Within revPBE0, C2GeSi (P-6m2) (+1.5% [1-100] uniaxial strain, lateral dimensions fixed) is found to have a calculated band gap of 2.87 eV.
Within r²SCAN, CdCl6InTl (P312) is found to have a calculated band gap of 3.69 eV.
Zr2PtPd (Amm2) was studied in PBEsol, where its calculated band gap equals 0.00 eV.
Within DSH, BrC2N2Rb (C2/m) (biaxial ε∥ = -1.5%, (001) plane) is found to have a calculated band gap of 9.39 eV.
PbNbO3 (Pm-3m) was studied in AM05, where its calculated band gap equals 0.00 eV.
Within HSE06, AgInZr (P63/mmc) is found to have a calculated band gap of 0.00 eV.
Ba4LuO10Y3 (Cm) was studied in HSE06, where its calculated band gap equals 4.15 eV.
Within B3LYP, Ge2Si3Sn (I-4m2) (uniaxially strained by +1.2% along [001]) is found to have a calculated band gap of 1.38 eV.
Within evGW@r2SCAN, Cd2K2OSe2 (C2/m) ((010) biaxial strain, ε∥ = +3%, ε⊥ = 0) is found to have a calculated band gap of 2.75 eV.
Al4GaIr5 (P4/mmm) was studied in HSE06, where its calculated band gap equals 0.00 eV.
Within MS0, CdGa4Sb4Se (R3m) is found to have a calculated band gap of 0.20 eV.
Ag2SiTe4Zn (I-42m) was studied in r²SCAN, where its calculated band gap equals 0.48 eV.